Measurements on unstrained SiC (6H, P63mc) find a band gap of 2.86 eV (300 K). When 6H-carborundum (+1% isotropic strain within the (10-10) plane) is calculated with DFT (PBEsol), the calculated band gap is 1.8 eV.
We ran LAK on AsB5PSb3 (R3m) (under biaxial strain of +1.5% in the (10-10) plane, other dimensions fixed) and found that its calculated band gap is 0.8 eV.
We ran r2SCAN+D3(BJ) on Au3Cs3P2 (R-3m) (ε_[11-20] = +2.25%, uniaxial) and found that its calculated band gap is 1.3 eV.
When HfMgN2 (R-3m) is calculated with hybrid DFT (HSE06), the calculated band gap is 2.2 eV.